{"formula": "Ba₂NbS₆Ti", "sg": "P3̄m1, #164", "case": "uniaxial [11̄00] strain of -2.4%", "xc": "CHGNet 0.3.0 (machine-learned potential)", "remark": "doubtful: this method may have relaxed the cell to another structure than the given one", "strain-induced change in total energy [meV per atom]": -1.660, "σ_uniaxial (tensile > 0) [GPa]": -0.872}
{"formula": "Fe₃Ge₅HfMn₃Si", "sg": "P2, #3", "case": "biaxially strained by -0.8% in the (100) plane", "xc": "PBEsol", "atomic volume [Å³/atom]": 12.9}
{"formula": "Zr2Si", "sg": "I4/mcm", "case": "on the lattice of Ta2Si", "xc": "PBEsol", "(ρλ)_c [10⁻¹⁶ Ω m²]": 12.00}
{"formula": "Ga₂In₂SSe₃", "sg": "P3m1, #156", "case": "uniaxial [112̄0] strain of -2%", "xc": "PBE+D3(BJ)", "lattice constant a [Å]": 3.843, "c [Å]": 16.36, "theoretical density [g/cm3]": 5.129, "mean nearest-neighbour distance [Å]": 2.530, "shortest S–neighbor distance in the first coordination shell [Å]": 2.406, "distance from S to its farthest first-shell neighbor [Å]": 2.432}